| Compound | Case | Theory | Remark | Metastable (5+/4+) transition level above the valence band [eV] | Metastable (5+/4+) transition level below the conduction band [eV] |
|---|---|---|---|---|---|
| m-hafnia | complex of an Al-on-Hf substitution and a S-on-O substitution | hybrid DFT (HSE06) | the host may rearrange around Al_Hf–S_O(+5); Al_Hf–S_O(+5) may not be converged; a level of Al_Hf–S_O may be missing | 1.57 | 4.11 |